* Sn4Ni3 [C2/m], +0.8% (010) biaxial strain: AM05 N(E) within ~0.2 eV of EF 0.400 states/eV per atom